Co2SbO6 [P-31m]; PET-OMat-S (machine-learned potential); frequency of the lowest Γ-point optical mode (negative values denote imaginary frequencies) 180.5 cm-1
Ca2Cu2Zn intermetallic [Immm]; GGA-PBEsol; frequency of the lowest Γ-point optical mode (negative values denote imaginary frequencies) 98.90 cm-1
rubidium sodium molybdenum fluoride RbNaMoF6 [P312]; r²SCAN (remark: doubtful: the run may have ended in a false, metastable or unconverged electronic or spin state); frequency of the lowest Γ-point optical mode (negative values denote imaginary frequencies) -887.4 cm-1
FeBi3O7 [C2221]; MACE-MPA-0 (machine-learned potential) (remark: not the ground state); frequency of the lowest Γ-point optical mode (negative values denote imaginary frequencies) -167.6 cm-1
copper aluminum oxide CuAlO2 [R3m]; MACE-MPA-0 (machine-learned potential); frequency of the lowest Γ-point optical mode (negative values denote imaginary frequencies) 101.3 cm-1
lithium lanthanum selenide LiLaSe2 [R-3m]; GGA-PBEsol; frequency of the lowest Γ-point optical mode (negative values denote imaginary frequencies) 121.5 cm-1
ScTiCoZn intermetallic [P4mm]; MACE-MPA-0 (machine-learned potential); frequency of the lowest Γ-point optical mode (negative values denote imaginary frequencies) 109.0 cm-1
Cu6GaSb [Pmm2]; AM05; frequency of the lowest Γ-point optical mode (negative values denote imaginary frequencies) 91.10 cm-1
potassium rubidium iodide KRb3I4 [Cmmm]; GGA-PBEsol; frequency of the lowest Γ-point optical mode (negative values denote imaginary frequencies) 23.83 cm-1
Mg3BN3 [P4/mmm], (100) in-plane biaxial strain of +1.5%; r²SCAN; frequency of the lowest Γ-point optical mode (negative values denote imaginary frequencies) 149.8 cm-1
Y3Sb2Te [P-3m1]; HSE; frequency of the lowest Γ-point optical mode (negative values denote imaginary frequencies) 80.66 cm-1
Mg2Ga2O2Se3 [P-3m1]; rev-vdW-DF2; frequency of the lowest Γ-point optical mode (negative values denote imaginary frequencies) 34.29 cm-1
Sn5C3Ge2 [P3m1]; PET-MAD-S 1.6 (machine-learned potential); frequency of the lowest Γ-point optical mode (negative values denote imaginary frequencies) 35.67 cm-1
ZrRuFeAl intermetallic [F-43m]; GGA-PBEsol; frequency of the lowest Γ-point optical mode (negative values denote imaginary frequencies) 192.2 cm-1
copper cobalt tin selenide CuCoSnSe4 [Imma]; GGA-PBEsol; frequency of the lowest Γ-point optical mode (negative values denote imaginary frequencies) 50.80 cm-1
C6H4S4 [P21/c], at 6 GPa; PET-MAD-S 1.6+D3(BJ) (machine-learned potential); frequency of the lowest Γ-point optical mode (negative values denote imaginary frequencies) -40.69 cm-1